Crystal & Symmetry & System & Theory & Remark & Result \\
\hline
Sc3Al2N5 & C2/m & - & PBEsol & - & hole effective mass (harmonic mean over directions) 0.420 m_0 \\
trigonal Se (selenium) & #152 & ε_biax = +4.5% in the (0001) plane, all other strains zero & PBE+D3(BJ) & - & lowest zone-centre optic mode frequency (negative when imaginary) 107.6 cm^-1 \\
4H-silicon carbide & - & -2.4% uniaxial deformation along [0001], cell otherwise fixed & Tersoff (force field) & - & lowest zone-centre optic mode frequency (negative when imaginary) 211.9 cm^-1 \\
monoclinic Zr2WVN4 & #8 & - & WC & doubtful: it includes the strain energy of another functional's geometry & formation energy from the elements -1.13 eV atom⁻¹ \\
Li2PbO2 & C2/c & - & SevenNet-l3i5 (machine-learned potential) & doubtful: it relaxed to a cell whose proportions differ from the given one's by over 8% & V/N 14.9 Å^3/atom \\
GaIn3N4 & P-43m & - & HSE06 & - & calculated smallest valence-to-conduction band gap at the same k-point 0.800 eV \\
CaAlSiH & P3m1 & - & rVV10 & - & calculated E_gap 0.50 eV \\
HfSn3O8 & Pmm2 & - & vdW-DF-cx & doubtful: it includes the strain energy of another functional's geometry & formation energy from the elements -2.14 eV atom⁻¹ \\